Calculated properties

| formula | space group | system | theory | result |
|---|---|---|---|---|
| GaB3N2As2 | Cm, No. 8 | - | PBE+D3(BJ) | atomic volume 13 Å^3/atom |
| LiO4I | I41/a | - | PBEsol+D3 | formation enthalpy -0.6 eV atom⁻¹ |
| Sc3GaN4 | R-3m | - | PET-MAD-S 1.6 (machine-learned potential) | formation enthalpy -1.7 eV atom⁻¹ |
| ytterbium zinc sulfide YbZnS2 | R-3m, No. 166 | under 4 GPa pressure | DFT-PBE | lattice constant a 3.771 angstrom; c 18.01 angstrom; D_calc 6.793 g cm⁻³; mean nearest-neighbour distance 2.604 angstrom; smallest first-neighbour distance of zinc 2.561 angstrom; distance from Zn to its farthest first-shell neighbor 2.561 angstrom |